Formula	Space group	Case	Method	one-dimensional root mean square displacement of germanium atoms at 298 K (PBEsol) [angstrom]
PdHf<sub>2</sub>Ge<sub>2</sub>	I4/mmm, No. 139	element: Ge	PBEsol, harmonic	0.075
Re<sub>4</sub>LaGe<sub>2</sub>	Cmmm, No. 65	element: Ge	PBEsol, harmonic	0.064
HfGe	Fm-3m, No. 225	element: Ge	PBEsol, harmonic	0.072
PtGeSe	Pca21	element: Ge	PBEsol, harmonic	0.067
scandium monogermanide	Cmcm, No. 63	element: Ge	PBEsol, harmonic	0.076
Ir<sub>2</sub>SrGe<sub>2</sub>	I4/mmm, No. 139	element: Ge	PBEsol, harmonic	0.071
tungsten digermanide	Pnma, No. 62	element: Ge	PBEsol, harmonic	0.061
AlYGe	Cmcm, No. 63	element: Ge	PBEsol, harmonic	0.077
TaHf<sub>2</sub>Ge<sub>2</sub>	P4/mbm, No. 127	element: Ge	PBEsol, harmonic	0.060